DFT results

Mg(0001)/Mo$_{5}$Si$_{3}$(101) stack by r2SCAN+rVV10 => separation work 2.42 J m⁻², closest atomic contact across the interface 2.63 Å, contact potential V$_{c}$ -0.649 eV
CuGaS$_{2}$(110)/HgCdTe$_{2}$(112) [zincblende (110)] stack by r2SCAN+rVV10 => separation work 0.275 J m⁻², closest atomic contact across the interface 2.47 Å, interfacial dipole energy 0.477 eV
Ir$_{2}$P(100)/RbCaF$_{3}$(100) stack by r2SCAN+rVV10 (remark: this method failed a lab check: work of separation) => separation work 0.822 J m⁻²
ScPt(110)/GeS(100) stack by r2SCAN+rVV10 (remark: this method failed a lab check: work of separation) => separation work 1.29 J m⁻²
Ag(100)/LaSF(001) stack by r2SCAN+rVV10 (remark: this method failed a lab check: work of separation) => separation work 0.887 J m⁻²
CaNb$_{2}$O$_{6}$(110)/Si(100) stack, lattice match 3 by r2SCAN+rVV10 => separation work 1.13 J m⁻², closest atomic contact across the interface 1.66 Å, interfacial dipole energy -0.580 eV
F-43m GaP(110) on Fd-3m ZnAl2O4(110) by r2SCAN+rVV10 => separation work 1.23 J m⁻², closest atomic contact across the interface 1.92 Å, interfacial dipole energy 0.302 eV
P21/m MoTe2(001) on I41/amd LuVO4(100) by r2SCAN+rVV10 (remark: this method failed a lab check: work of separation) => separation work 0.404 J m⁻²
WC(10$\bar{1}$0)/ZrB$_{12}$(110) stack by r2SCAN+rVV10 => separation work 4.39 J m⁻², closest atomic contact across the interface 1.58 Å, contact potential V$_{c}$ 0.497 eV
rhombohedral MoS$_{2}$(0001)/ε-GaSe(0001) stack by r2SCAN+rVV10 => separation work 0.254 J m⁻², closest atomic contact across the interface 3.52 Å, interfacial dipole energy 0.0921 eV
FeAl$_{6}$(100)/Ba$_{2}$ZrO$_{4}$(001) stack by r2SCAN+rVV10 (remark: this method failed a lab check: work of separation) => separation work 1.21 J m⁻²
PbSe(100)/SnO$_{2}$(100) stack, lattice match 2 by r2SCAN+rVV10 => separation work 0.423 J m⁻², closest atomic contact across the interface 2.65 Å, interfacial dipole energy -1.13 eV
Fm-3m Au(111) on R-3m Th3N4(0001) by r2SCAN+rVV10 (remark: this method failed a lab check: work of separation) => separation work 1.24 J m⁻²
Pd$_{7}$Se$_{2}$(001)/Pt(100) stack by r2SCAN+rVV10 => separation work 3.20 J m⁻², closest atomic contact across the interface 2.47 Å, contact potential V$_{c}$ -1.12 eV
hexagonal BN(0001)/InP(111)A stack, lattice match 3 by r2SCAN+rVV10 => separation work 0.404 J m⁻², closest atomic contact across the interface 2.85 Å, interfacial dipole energy -0.776 eV
KLaS$_{2}$(10$\bar{1}$4)/InP(110) stack by r2SCAN+rVV10 => separation work 0.602 J m⁻², closest atomic contact across the interface 2.63 Å, interfacial dipole energy -1.49 eV
Zn$_{3}$P$_{2}$(001)/Ge(100) stack by r2SCAN+rVV10 => separation work 1.35 J m⁻², closest atomic contact across the interface 2.38 Å, interfacial dipole energy -0.770 eV
Pbcn W2C(010) on R-3 MgPdF6(01-12) by r2SCAN+rVV10 (remark: this method failed a lab check: work of separation) => separation work 4.75 J m⁻²
Ir$_{2}$Si(001)/WC(10$\bar{1}$1) stack, lattice match 3 by r2SCAN+rVV10 => separation work 5.11 J m⁻², closest atomic contact across the interface 1.99 Å, contact potential V$_{c}$ 0.729 eV
CdAs$_{2}$O$_{6}$(10$\bar{1}$1)/GaAs(110) stack by r2SCAN+rVV10 => separation work 0.685 J m⁻², closest atomic contact across the interface 1.74 Å, interfacial dipole energy 1.37 eV
Cmcm Hf3AlN(001) on P63/mmc Cr2AlC(0001) by r2SCAN+rVV10 => separation work 4.22 J m⁻², closest atomic contact across the interface 2.46 Å, contact potential V$_{c}$ -0.684 eV
HoS(100)/CrB$_{4}$(101) stack by r2SCAN+rVV10 => separation work 2.37 J m⁻², closest atomic contact across the interface 2.63 Å, contact potential V$_{c}$ -2.94 eV
CuTe(001)/hexagonal CdSe(11$\bar{2}$0) stack by r2SCAN+rVV10 (remark: this method failed a lab check: work of separation) => separation work 0.218 J m⁻²
Pt(001)/β-gallia-type Ga$_{2}$O$_{3}$(010) interface by r2SCAN+rVV10 (remark: this method failed a lab check: a work of adhesion's change between two substrates) => ideal work of separation (W$_{sep}$) 1.86 J m⁻², work of adhesion W$_{ad}$ (at most 2γ_metal) 1.86 J m⁻², angle of contact 105 deg
trigonal Si$_{3}$N$_{4}$(10$\bar{1}$0)/KAuO$_{2}$(001) stack by r2SCAN+rVV10 => separation work 1.47 J m⁻², closest atomic contact across the interface 1.60 Å, interfacial dipole energy 4.03 eV
NiAl(110)/MgMoN$_{2}$(10$\bar{1}$2) stack by r2SCAN+rVV10 (remark: this method failed a lab check: work of separation) => separation work 2.85 J m⁻²
SrTiO$_{3}$(100)/Cu$_{2}$CdSnS$_{4}$(001) stack by r2SCAN+rVV10 => separation work 0.880 J m⁻², closest atomic contact across the interface 1.93 Å, interfacial dipole energy 0.0889 eV
MgF$_{2}$(101)/CaMg$_{2}$Bi$_{2}$(0001) stack, lattice match 2 by r2SCAN+rVV10 => separation work 0.627 J m⁻², closest atomic contact across the interface 2.03 Å, interfacial dipole energy -0.345 eV
RbI(100)/RbAu(100) stack by r2SCAN+rVV10 => separation work 0.237 J m⁻², closest atomic contact across the interface 3.32 Å, interfacial dipole energy -1.16 eV
TaSe$_{3}$(001)/BiInO$_{3}$(010) stack by r2SCAN+rVV10 (remark: this method failed a lab check: work of separation) => separation work 0.674 J m⁻²
NaBiO$_{3}$(0001)/hexagonal MoS$_{2}$(0001) stack by r2SCAN+rVV10 => separation work 0.327 J m⁻², closest atomic contact across the interface 2.99 Å, interfacial dipole energy -0.693 eV
Cu(110)/CuInSe$_{2}$(110) stack by r2SCAN+rVV10 (remark: this method failed a lab check: work of separation) => separation work 1.52 J m⁻²